Simulation summary

r²SCAN with spin-orbit coupling gives tetragonal Ac2TeSeF2 in P4/nmm a band gap with spin-orbit coupling in r2SCAN of 1.00 eV.